{"compound": "α-cristobalite SiO2(101) with a single-silanol density of 4.9 nm⁻²", "system": "band of the antisymmetric Hf-Cl stretch of Cl bonded to Hf (one mode per cell) at the reacting site before the step O-HfCl3* + NH3 → O-HfCl2(NH2)* + HCl (earlier: HfCl4 binds at O-H and loses Cl as HCl), 1.6 nm² cell", "method": "r2SCAN+rVV10", "remark": "not checked against measurements; less sure, as it couples to atoms that were held", "absolute IR intensity A per cell (E-field perpendicular to the surface) [km/mol]": 5.1}
{"compound": "Si(001)-(2×1) surface terminated with hydrogen except at the reaction site", "system": "band of the symmetric Ge-H stretch of GeH2 bonded to Ge and Si (one mode per cell) at the reacting site after the step Ge2H6(g) → Ge2H5* + H* (at the two atoms of one dimer (bare Si and bare Si)), 2.4 nm² cell", "method": "rev-vdW-DF2", "remark": "not checked against measurements; the product may have lower forms", "absolute IR intensity A per cell (E-field perpendicular to the surface) [km/mol]": 3.2}
{"compound": "amorphous InGaZnO4 with 6.9 OH per nm²", "system": "band of the bend of OH bonded to Ga and In (the higher in wavenumber of 2 such; one mode per cell) at the reacting site before the step O-H* + O-SiH2(NHtBu)* → (O)2SiH2* + tBuNH2 (earlier: SiH2(NHtBu)2 binds at O-H and loses NHtBu as tBuNH2), 1.2 nm² cell", "method": "rev-vdW-DF2", "remark": "not checked against measurements; one small patch, and a learned potential made the glass", "absolute IR intensity A per cell (E-field perpendicular to the surface) [km/mol]": 7.4}
{"compound": "(0001)-oriented β-Si3N4 with 6.0 NH2 and 6.0 NH surface species per nm²", "system": "band of the N-H stretch of weakly hydrogen-bonded NH2 bonded to Hf and Si (mixed with the antisymmetric N-H stretch of hydrogen-bonded NH2 bonded to Hf and Si; the higher in wavenumber of 2 such; one mode per cell) at the reacting site after the step N-H* + HfI4 → N-HfI3* + HI, 1.5 nm² cell", "method": "rev-vdW-DF2", "remark": "not checked against measurements; the product may have lower forms", "absolute IR intensity A per cell (E-field perpendicular to the surface) [km/mol]": 12}